Calculated properties

Crystal & Space group & System & Functional & Remark & Energy of substitution [eV] \\
\hline
MnV$_2$O$_4$ & I4$_1$/amd & Ti-on-vanadium substitution, on 1 of 8 sublattice sites & r2SCAN+rVV10 & not the ground state; doubtful: the reference from which the result counts may be unsound & -1.97 \\
beta-indium(II) selenide & P6$_3$/mmc & vanadium-on-Se substitution, on 1 of 16 sublattice sites & MACE-MPA-0 (machine-learned potential) & doubtful: it includes the strain energy of another functional's geometry & 3.61 \\
Sc$_3$Ni$_7$P$_4$ & C2/m & Pt-on-Ni substitution (site 2 of 4), on 1 of 14 sublattice sites & LDA & doubtful: it includes the strain energy of another functional's geometry & 0.24 \\
ZrTiSe$_3$Te & P3m1 & Ga-on-Ti substitution, on 1 of 4 sublattice sites & PET-OMat-S (machine-learned potential) & doubtful: it includes the strain energy of another functional's geometry & 2.19 \\
In2AlPSb2 & I-4m2 & Pb substituting for Al, 1 in 5 & r2SCAN & doubtful & 1.24 \\
IrGaAl4 & Fddd & Fe substituting for Ir, 1 in 4 & optB86b-vdW & doubtful: it includes the strain energy of another functional's geometry & 1.95 \\
B3 beryllium telluride & - & Pt-on-Be substitution, on 1 of 16 sublattice sites & PBEsol & doubtful & 1.94 \\
Ga$_4$Al$_3$P$_7$ & R3 & O-on-P substitution (site 3 of 3), on 1 of 21 sublattice sites & vdW-DF2 & - & -0.93 \\
Zr$_2$WMoS$_8$ & Pm & Hf-on-Zr substitution (site 2 of 2), on 1 of 8 sublattice sites & HSE06+D3(BJ) & doubtful: it includes the strain energy of another functional's geometry & 0.08 \\
LaNiSb & P6$_3$/mmc & Bi-on-Sb substitution, on 1 of 8 sublattice sites & PET-OMat-S (machine-learned potential) & - & 0.82 \\
La2Pd3AuSb4 & C222 & Si substituting for Sb (site 2 of 3), 1 in 12 & PBEsol & - & -0.22 \\
Ti$_2$VMoC$_4$ & R3m & Nb-on-Ti substitution (site 1 of 2), on 1 of 8 sublattice sites & r2SCAN+SOC & doubtful: it includes the strain energy of another functional's geometry & 0.45 \\